Calculated properties

compound & system & functional & remark & net Ru growth per cycle (100 °C) [atoms/nm²] & net Ru growth per cycle (200 °C) [atoms/nm²] & net Ru growth per cycle (300 °C) [atoms/nm²] \\
\hline
ruthenium thermal ALD on Ru(0001), metal precursor Ru(C5H5)2, co-reactant O2 & doses: 10 Pa for 2 s then 100 Pa for 10 s, with 5 s purges & a mean-field microkinetic model on RPBE//rev-vdW-DF2 (worse than guessing on published processes) & this model missed its lab check; the model has no sink for the precursor's carbon, so any that stays limits growth; no growth of Ru, with solid RuO2 favoured; that may be false, as this functional puts deposition too far uphill & 0.00 & 0.00 & 0.00 \\